Computed values

RPBE at r2SCAN's lattice predicts that the complex formed by carbon on the silicon site and a gallium-for-silicon substitution in 4H-carborundum (4H polytype, charge 0, Cs symmetry, local vibrational mode: the 3rd highest of 3, mostly of atoms other than the defect's C, in a phonon gap) (remark: its lab check passed, but had no case like this) has a harmonic wavenumber of 684 cm-1. r2SCAN+rVV10 predicts that a gain peak (mostly the O-H stretch of hydrogen-bonded OH bonded to Si; the higher in wavenumber of 2 such) in the infrared difference spectrum (after less before, reacting groups only, field normal to the surface, 20 cm-1 line width) of the step O-Hf(C5H5)(NMe2)2* → O-HfH(C5H5)(NMe2)* + MeN=CH2 (earlier: HfCp(NMe2)3 binds at O-H and loses NMe2 as HNMe2) on α-cristobalite SiO$_{2}$(101) with a single-silanol density of 4.9 nm⁻² (simulation cell of 1.6 nm²) (remark: such values missed their lab check in r2SCAN+rVV10; the product may have lower forms) has a harmonic wavenumber of 3542 cm-1. PBEsol predicts that the band of the C-H stretch of CH3 bonded to N (the highest in wavenumber of 4 such; one mode per cell) at the reacting site after the step Hf(NMe2)4 → Hf(NMe2)3* + NMe2* on Ru(0001) with 0.25 ML of O in hcp hollows, (2×2) (simulation cell of 1.0 nm²) (remark: such values missed their lab check in r2SCAN+rVV10; the product may have lower forms) has a harmonic wavenumber of 3010 cm-1. PBEsol predicts that the band of the wag of NH2 bonded to two Mo (one mode per cell) at the reacting site before the step NH2* → NH* + H* (earlier: NH2 is adsorbed alone) on clean (110) surface of molybdenum (simulation cell of 1.1 nm²) (remark: such values missed their lab check in r2SCAN+rVV10) has a harmonic wavenumber of 676 cm-1. r2SCAN+rVV10 gives the band of the scissor of NH2 bonded to Hf and Si (mixed with the scissor of NH2 bonded to Si; one mode per cell) at the reacting site after the step N-H* + Hf(NMe2)4 → N-Hf(NMe2)3* + HNMe2 on β-Si$_{3}$N$_{4}$(10-10) surface terminated with 4.5 NH$_{2}$ and 4.5 NH per nm² (simulation cell of 1.3 nm²) (remark: such values missed their lab check in r2SCAN+rVV10; the product may have lower forms) a harmonic wavenumber of 1575 cm-1 and a harmonic wavenumber with D in place of H of 1156 cm-1. PBEsol at r2SCAN's lattice gives the complex formed by a germanium-for-yttrium substitution and a silicon-for-yttrium substitution in cubic yttrium sesquioxide (charge 0, C1 symmetry, local vibrational mode: the highest of 4, mainly a stretch of O-Si) (remark: its lab check passed, but had no case like this) a harmonic wavenumber of 817 cm-1. r2SCAN+rVV10 gives a loss peak (mostly the O-H stretch of hydrogen-bonded OH bonded to two Al; the higher in wavenumber of 2 such) in the infrared difference spectrum (after less before, reacting groups only, field normal to the surface, 20 cm-1 line width) of the step O-SiMe3* + ZnEt2 → O-ZnEt* + SiMe3Et (earlier: SiMe3(NMe2) binds at O-H and loses NMe2 as HNMe2) on hydroxylated α-Al$_{2}$O$_{3}$(0001) (15.3 bridging OH/nm²) (simulation cell of 1.4 nm²) (remark: such values missed their lab check in r2SCAN+rVV10; the product may have lower forms) a harmonic wavenumber of 3861 cm-1. r2SCAN+rVV10 gives the band of the Si-O stretch of OH bonded to Si (mixed with the bend of OH bonded to Si; one mode per cell) at the reacting site after the step O-H* + HfCl4 → O-HfCl3* + HCl on Si(100)-(2×1) with 0.5 ML OH and 0.5 ML H (one of each on every dimer, OH all on one side of the row) (simulation cell of 1.2 nm²) (remark: the product may have lower forms) a harmonic wavenumber of 804 cm-1 and a harmonic wavenumber with D in place of H of 824 cm-1. r2SCAN+rVV10 gives the band of the bend of OH bonded to Ga (the higher in wavenumber of 2 such; one mode per cell) at the reacting site before the step O-H* + O-ZnEt* → (O)2Zn* + C2H6 (earlier: ZnEt2 binds at O-H and loses Et as C2H6) on amorphous InGaZnO4 with 6.9 OH per nm² (1.2 nm² cell) (remark: such values missed their lab check in r2SCAN+rVV10; one small patch, and a learned potential made the glass) a harmonic wavenumber of 972 cm-1 and a harmonic wavenumber with D in place of H of 725 cm-1. PBEsol at r2SCAN's lattice predicts that C on N's site in wurtzite AlN (P63mc) (charge +4, Cs symmetry, local vibrational mode: the only one, mainly a stretch of N-C) has a harmonic wavenumber of 1409 cm-1. PBEsol predicts that the band of the antisymmetric C-H stretch of CH3 bonded to C (2 modes per cell) at the reacting site after the step O-H* + Ru(EtCp)(dmpd) → O-Ru(EtCp)* + Hdmpd (dmpd = 2,4-dimethylpentadienyl) on hydroxylated monoclinic HfO2(-111), with 2.3 terminal OH and 2.3 bridging OH per nm² (1.3 nm² cell) (remark: such values missed their lab check in r2SCAN+rVV10; the product may have lower forms) has a harmonic wavenumber (intensity-weighted mean) of 3022 cm-1. r2SCAN+rVV10 predicts that the band of the antisymmetric Ru-C stretch of CH bonded to two C and Ru (4 modes per cell) at the reacting site after the step RuCp2 → C10H9Ru* + H* (RuCp2 dissociates at a C-H bond of a ring) on Ir(111), with a quarter layer of O in fcc hollows (2×2) (1.0 nm² cell) (remark: such values missed their lab check in r2SCAN+rVV10; the product may have lower forms) has a harmonic wavenumber (intensity-weighted mean) of 393 cm-1 and a harmonic wavenumber with D in place of H of 371 cm-1. RPBE at r2SCAN's lattice predicts that Be on In's site next to P on In's site in zinc-blende InP (F-43m) (charge +1, Cs symmetry, local vibrational mode: the 2nd highest of 14 found about its light atoms) (remark: further local modes may be missing; the cell may be too small) has a harmonic wavenumber (64-site cell, one k-point) of 474 cm-1. HSE06 at r2SCAN's lattice predicts that In on Zn's site next to N on O's site in wurtzite ZnO (P63mc) (charge 0, C3v symmetry, local vibrational mode: the highest of 2, mainly a stretch of In-N) (remark: its lab check passed, but had no case like this) has a harmonic wavenumber of 666 cm-1. PBEsol gives the band of the wag of SH2 bonded to Zn (the lower in wavenumber of 2 such; one mode per cell) at the reacting site before the step S-H* + MoO2Cl2 → S-MoO2Cl* + HCl on zincblende ZnS(110) surface with one H$_{2}$S adsorbed per surface Zn atom and 1/3 of the molecules dissociated to SH + H (simulation cell of 1.2 nm²) a harmonic wavenumber of 563 cm-1. rev-vdW-DF2 gives the band of the Ti-O stretch of OH bonded to Ti (mixed with the bend of OH bonded to Ti; torsion of OH bonded to Ti; the higher in wavenumber of 2 such; 4 modes per cell) on anatase TiO$_{2}$(001) with a terminal OH density of 4.7 nm⁻² (simulation cell of 1.3 nm²) (remark: such values missed their lab check in r2SCAN+rVV10; the real surface's full reconstruction is left out) a harmonic wavenumber (intensity-weighted mean) of 808 cm-1. RPBE at r2SCAN's lattice gives the complex formed by a phosphorus-site vacancy and an interstitial hydrogen atom in GaP (gallium monophosphide) (charge +2, C3v symmetry, local vibrational mode: the 2nd highest of 2, a bend or wag of H across its bond to Ga, 2-fold degenerate) a harmonic wavenumber (64-site cell, one k-point) of 496 cm-1. r2SCAN predicts that the complex formed by a sulfur-for-nitrogen substitution and a gallium-site vacancy in GaN (gallium mononitride) (charge -1, C1 but nearly Cs symmetry, local vibrational mode: the 2nd highest of 4, in a phonon gap) (remark: its lab check passed, but had no case like this) has a harmonic wavenumber of 388 cm-1 and a harmonic wavenumber (³⁴S in place of ³²S at the defect's S) of 383 cm-1. rev-vdW-DF2 gives the band of the in-plane vibration of H bonded to three Rh (the higher in wavenumber of 2 such; 5 modes per cell) at the reacting site before the step SiH3* → SiH2* + H* (earlier: SiH4 dissociates at its bond to H) on clean (111) surface of rhodium (simulation cell of 1.0 nm²) (remark: such values missed their lab check in r2SCAN+rVV10; two H had left the Si atom beforehand, which the equation doesn't show) a harmonic wavenumber (intensity-weighted mean) of 726 cm-1. RPBE at r2SCAN's lattice gives the complex formed by a silver-for-cadmium substitution and a sodium-for-cadmium substitution in CdTe (cadmium(II) telluride) (charge 0, Cs symmetry, local vibrational mode: the highest of 4 found about its light atoms) (remark: may lie within the host's longitudinal optical band) a harmonic wavenumber (64-site cell, one k-point) of 171 cm-1.